According to PET-OMat-S (machine-learned potential), Pb$_{3}$Cd$_{3}$S$_{2}$Te$_{4}$ (P4mm) has a cell volume per atom of 30.3 Å³/atom.